Calculated properties

Within PBEsol ΔSCF on r2SCAN+rVV10 geometries, a surface Ga atom (bonded to 4 O, and to Cl of the adsorbate; 1.0 Å below the adsorbate-free surface's top heavy atom) beside the adsorbed product of the step O-H* + HfCl4 → O-HfCl3* + HCl on non-crystalline InGaZnO4 carrying 6.9 OH per nm² of surface (surface coverage 0.86 nm⁻²) (remark: its lab check passed, but had no case like this; one small patch, and a learned potential made the glass; the surface is metastable, as it has a lower form; the product may have lower forms) is found to have a gallium 2p3/2 core-electron binding energy shift (ΔCEBE) from the same level in the substrate of 0.83 eV.
A Ga atom (in C4H10Ga; bonded to 2 C, and to 2 O of the surface) of the adsorbed product of the step O-H* + GaEt3 → O-GaEt2* + C2H6 on (101) surface of α-cristobalite SiO2 with a single-silanol density of 4.9 nm⁻² (surface coverage 0.61 nm⁻²) was studied in r2SCAN ΔSCF on r2SCAN+rVV10 geometries (remark: not checked against measurements; the product may have lower forms), where its core-level Ga 2p3/2 binding-energy shift (relative to Ga bonded to 3 C in gaseous GaEt3) equals -0.03 eV, its initial-state part of the Ga 2p3/2 shift (relative to Ga bonded to 3 C in gaseous GaEt3) equals 0.38 eV and its final-state (screening) part of the Ga 2p3/2 shift (relative to Ga bonded to 3 C in gaseous GaEt3) equals -0.41 eV.